First-principles data

Compound; Theory; Remark; ΔE_ads relative to the free atom, after incorporation into or rearrangement of the surface [eV]
Mo on Rh(111)-supported pseudomorphic bilayer Cu (one adatom); DFT (PBEsol); "the same calculation in r2SCAN+rVV10 missed its lab check on metal adatoms; functionals disagree on its spin; the added element's arrangement is assumed; one such structure, met by chance"; -4.401
isolated Co atom on F–Si(111) with one F bonded to every outermost Si atom; r2SCAN+rVV10; "this method missed its lab check on metal adatoms; an idealized termination; one such structure, met by chance"; -3.330
a single Ir adatom at an A step (with a square microfacet), with Al in every second site of its edge, of Ir(111); r2SCAN+rVV10; "this method missed its lab check on metal adatoms; the added element's arrangement is assumed; one such structure, met by chance"; -7.907
single Mo adatom on one pseudomorphic layer of Cu grown on Ru(0001); r2SCAN+rVV10; "this method missed its lab check on metal adatoms; the added element's arrangement is assumed; one such structure, met by chance"; -4.764
single Al adatom at an A-type step on Al(111) with Si in every other edge site; r2SCAN+rVV10; "this method missed its lab check on metal adatoms; the added element's arrangement is assumed; one such structure, met by chance"; -3.842
single Cu adatom at a B-type step on Cu(111) with In in every other edge site; r2SCAN+rVV10; "this method missed its lab check on metal adatoms; the added element's arrangement is assumed; one such structure, met by chance"; -3.947
a single Mo adatom on bare GaN(10-10); r2SCAN+rVV10; "this method missed its lab check on metal adatoms; may depend on the cell and k-mesh; one such structure, met by chance"; -3.351
a single W adatom at a close-packed step of Ag(100); r2SCAN+rVV10; "this method missed its lab check on metal adatoms; one such structure, met by chance"; -3.697
isolated N atom on pristine W2N(001) (tetragonal, prototype β-Mo2N); rev-vdW-DF2; "not checked against measurements; the surface is metastable, as it has a lower form; one such structure, met by chance"; -6.164
a single Mo adatom on Mo(110), with half a layer of O in threefold hollows (2×1); r2SCAN+rVV10; "this method missed its lab check on metal adatoms; one such structure, met by chance"; -3.801
single N adatom on 1L-MoS2; r2SCAN+rVV10; "not checked against measurements; one such structure, met by chance"; -2.647
single Rh adatom on bare C54-TiSi2(001); r2SCAN+rVV10; "this method missed its lab check on metal adatoms; probably depends on the cell's size; the thin slab distorts; the surface is metastable, as it has a lower form; one such structure, met by chance"; -7.738